First-principles data

Cs2PbF2At2 in I4/mmm, at 1.5 GPa
functional: HISS
calculated band gap: 3.7 eV